First-principles data

| formula | space group | system | functional | remark | result |
|---|---|---|---|---|---|
| PtBiTe | Pmn21 | +0.8% uniaxial strain along [001] | MS2 | - | electronic DOS in a window of about ±0.2 eV centered on the Fermi energy 0.527 states/eV per atom |
| Zr4BN3 | Pm-3m, no. 221 | - | TM | - | electronic DOS in a window of about ±0.2 eV centered on the Fermi energy 0.325 states/eV per atom |
| AuNb2C | R-3m, no. 166 | (10-10)-plane biaxial strain: +1.5%, cell clamped out of plane | LDA | - | electronic DOS in a window of about ±0.2 eV centered on the Fermi energy 0.487 states/eV per atom; average Fermi velocity 4.823 10⁵ m/s; strain-induced change in total energy 10.43 meV atom⁻¹; avg. in-plane stress (+ = tension) 7.456 GPa |
| AuCuRhSc | Pmmm, no. 47 | in the ScRhPtAu lattice | HSEsol | - | electronic DOS in a window of about ±0.2 eV centered on the Fermi energy 0.151 states/eV per atom; average Fermi velocity 7.083 10⁵ m/s |
| Ni2FeTe4 | C2/m, no. 12 | - | r2SCAN+rVV10+SOC | - | electronic DOS in a window of about ±0.2 eV centered on the Fermi energy 0.713 states/eV per atom |
| Ga2V6C | Immm, no. 71 | - | PBEsol | doubtful: the cell's symmetry or starting geometry may have kept it from a lower structure | electronic DOS in a window of about ±0.2 eV centered on the Fermi energy 0.830 states/eV per atom |
| tetragonal germanium monophosphide | - | - | r2SCAN+rVV10 | - | electronic DOS in a window of about ±0.2 eV centered on the Fermi energy 0.192 states/eV per atom; average Fermi velocity 15.60 10⁵ m/s; direction-averaged ω_p 8.262 eV; basal-plane Drude plasma energy ħω_p 9.873 eV; c-axis Drude plasma frequency 3.139 eV; orientationally averaged ρλ figure of merit 11.29 10⁻¹⁶ Ω m² |
| RhPt2Sn | P4/mmm | -2.4% uniaxial strain along [110] | optB88-vdW | - | electronic DOS in a window of about ±0.2 eV centered on the Fermi energy 0.686 states/eV per atom; average Fermi velocity 2.961 10⁵ m/s |